DD-r²SCANH predicts that W2CrSe4Te2 [P3m1] (remark: not the ground state; doubtful) has a computed maximum gap around the Fermi energy of 1.006 eV and a computed E_LUMO − E_HOMO of 1.006 eV. PBE0 gives Ca at the Ba position in BaSrSi [Pnma] (1 out of 8) a computed maximum gap around the Fermi energy of 1.010 eV and a computed E_LUMO − E_HOMO of 1.010 eV. HSE06 hybrid DFT gives I at the Te position in HgZnSTe [P63mc] (1 out of 8) a computed maximum gap around the Fermi energy of 0.415 eV and a computed E_LUMO − E_HOMO of 0.000 eV. HSE06 hybrid DFT gives Ge at the Si position (site 2 of 3) in ZnSi3O7 [Cc] (1 out of 12) a computed maximum gap around the Fermi energy of 5.942 eV and a computed E_LUMO − E_HOMO of 5.942 eV.